Simulation summary

zinc-blende GaN(110) surface [F-43m, no. 216], thickness t = 6.4 Å | PBE0@PBE | electron affinity 3.53 eV [observed: GaN (P63mc): electron affinity = 4.1 eV]
F<sub>2</sub>Sr, (110)-oriented film, t ≈ 8 Å, outermost Sr atoms replaced with Pb | r2SCAN+SOC | electron affinity 2.03 eV
rutile O<sub>2</sub>Ti(101) surface [P4<sub>2</sub>/mnm, no. 136], thickness t = 12.5 Å | DFT-HSE06 | electron affinity 4.20 eV [observed: O2Ti (rutile, P42/mnm): electron affinity = 4 eV (single crystal, derived from Au barrier height, assuming effective mass 9 m0, Au Schottky barrier)]
theta-Al<sub>2</sub>O<sub>3</sub>(100) surface, thickness t = 11.5 Å | DFT-PBEsol | electron affinity 2.60 eV [observed: Al2O3 (amorphous): electron affinity = 3 eV]